First-principles data

formula; space group; system; functional; result; observed
In1 N3 Sc2; #139; -1.2% uniaxial strain along [001]; PET-OMAD-S (machine-learned potential); volume 11.6 A^3/atom; -
3C-SiC; -; at 10 GPa; PBE0@PBE; calculated lowest direct band-gap energy E_dir 6.477 eV; SiC (3C, F-43m) at ambient pressure: smallest direct gap 6.0 eV (298 K)